Computed values

Calculations on CoVAsO₆ [Cc] with PBE yield a net magnetization of 0.33 μ_B/atom.

Calculations on In6Te [R-3m] with r2SCAN+rVV10 (remark: doubtful: it includes the strain energy of another functional's geometry) yield an E_form of 0.01 eV/atom.